Simulation summary

When Cu2FeAsO6 (P1) is calculated with r²SCAN+U, the hole effective mass at 17° from [1−11] is 2.6 mₑ, the hole effective mass at 17° from [110] is 8.6 mₑ and the hole effective mass at 7° from [1−1−1] is 28 mₑ. We ran r²SCAN+rVV10 on Ba3MnU2S9 (P-3m1) and found that its in-plane (ab) hole effective mass is 12 mₑ. We ran r²SCAN+rVV10 on Na4P2Se6 (C2/m) and found that its m_h* (∥ b) is 0.60 mₑ, its hole effective mass at 3° from [101] is 2.4 mₑ and its hole effective mass at 3° from [10−1] is 5.5 mₑ. We ran r2SCAN on PdGaTeO6 (C2/c) and found that its hole effective mass at 14° from the c* axis is 1.3 mₑ, its m_h* (∥ b) is 1.9 mₑ and its hole effective mass at 14° from the a axis is 2.1 mₑ. We ran r²SCAN+U on Sr2FeSbO6 (P-1) and found that its hole effective mass at 5° from [01−1] is 0.63 mₑ and its hole effective mass at 5° from [011] is 0.66 mₑ. When BaH2I (Fmmm) is calculated with r²SCAN+rVV10, the hole effective mass along [001] is 0.45 mₑ, the m_h* (∥ b) is 3.0 mₑ and the m*_h,a is 3.1 mₑ. When C14H24N2O16S2 (P-1) is calculated with r²SCAN+rVV10, the effective mass of holes at 7° to the bc-plane normal is 8.1 mₑ and the effective hole mass at 17 degrees from the direction perpendicular to the a–c plane is 36 mₑ. We ran r²SCAN+U+rVV10 on FeGe2F6 (C2/c) and found that its hole mass 3° off the c-axis is 16 mₑ. When LiTlCaO3 (P21/m) is calculated with r2SCAN, the [101] hole mass is 1.2 mₑ, the m_h* (∥ b) is 3.2 mₑ and the [10−1] hole mass is 4.0 mₑ. We ran r²SCAN+U on Na4FeSbO6 (C2) and found that its effective mass of holes at 6° to the bc-plane normal is 11 mₑ, its m_h* (∥ b) is 12 mₑ and its hole mass 6° off the c-axis is 23 mₑ. We ran r2SCAN on BaTa2N4 (Cc) and found that its hole effective mass along [001] is 1.7 mₑ, its m_h* (∥ b) is 6.8 mₑ and its m_h* (⊥ bc plane) is 6.8 mₑ. When Na6PdP2 (R-3m) is calculated with r2SCAN, the in-plane (ab) hole effective mass is 1.3 mₑ and the hole effective mass along [001] is 2.9 mₑ.